Simulation summary

Ir7Zr in Fm-3m was studied in r²SCAN, where its formation enthalpy equals -0.4 eV per atom.
SnMoO2 in P2/c was studied in r2SCAN+U+rVV10, where its mean atoms-in-molecules (AIM) charge on Sn equals 0.69 e, its mean atoms-in-molecules (AIM) charge on Mo equals 1.93 e and its mean atoms-in-molecules (AIM) charge on O equals -1.31 e.